Simulation summary

Crystal	Case	Method	Remark	out-of-plane IR intensity per cell [km/mol]
amorphous SiO2 with 4.1 OH per nm²	band of the symmetric C-H stretch of CH2 bonded to C and N (one mode per cell) at the reacting site after the step (O)2Hf(NEtMe)2* + H2O → (O)2Hf(NEtMe)(OH)* + HNEtMe (earlier: Hf(NEtMe)4 binds at O-H and loses NEtMe as HNEtMe, then the grafted group loses NEtMe as HNEtMe to another O-H), 1.5 nm² cell	rev-vdW-DF2	not checked against measurements; one small patch, and a learned potential made the glass; the product may have lower forms	11